{"compound": "monoclinic ErCuW₂O₈", "space_group": "P2/c, monoclinic", "method": "r2SCAN shifted to the HSE06 gap", "remark": "4f levels left out", "calculated absorption onset relative to the band gap [eV]": 0.22, "photon energy at which the direct absorption coefficient reaches 10 μm⁻¹ [eV]": 2.45, "direct optical absorption coefficient α at λ = 589 nm [per μm]": 0.00, "photovoltaic efficiency limit of a 0.5 μm film from direct optical transitions [%]": 14.9}
{"compound": "orthorhombic Ba₅Ga₂As₆", "space_group": "Pbam, orthorhombic", "method": "r2SCAN+rVV10", "formation energy [eV per atom]": -1.11}
{"compound": "triclinic ZnTaO₃", "space_group": "P1̄, triclinic", "method": "r²SCAN", "mean Bader basin volume V_Bader of Zn [Å³]": 16.5, "mean Bader basin volume V_Bader of Ta [Å³]": 9.3, "mean Bader basin volume V_Bader of O [Å³]": 14.2}
{"compound": "tetragonal Ti₅In₂Sn", "space_group": "I4/mmm, tetragonal", "method": "r²SCAN", "nearest-neighbour Ti–Sn distance [Å]": 2.94, "nearest-neighbour spacing d(Ti–Ti) [Å]": 2.94, "nearest-neighbour spacing d(In–In) [Å]": 2.95}